According to r2SCAN ΔSCF on r2SCAN+rVV10 geometries, a surface Mo atom (bonded to H and 10 Mo, and to B of the adsorbate; 0.1 Å above the adsorbate-free surface's top heavy atom; one of 2 alike) beside the adsorbed product of the step B2H6 → H* + B2H5* (B2H6 dissociates at its B-H bond) on bare (110)-oriented molybdenum surface (0.89 nm⁻² coverage) (remark: its lab check passed, but had no case like this; the product may have lower forms) has a Mo 3d5/2 BE (vs. E$_F$, one-point calibration to experiment) of 227.75 eV, a Mo 3d5/2 core-level shift with respect to the substrate line of -0.15 eV, an initial-state part of BE(Mo 3d5/2) − BE(substrate Mo 3d5/2) of -0.06 eV and a Mo 3d5/2 XPS shift due to final-state effects, measured from the substrate's own peak of -0.09 eV.